{"formula": "CaPb2I6", "sg": "R-3m", "xc": "rev-vdW-DF2", "cell volume per atom [Å³/atom]": 41.7}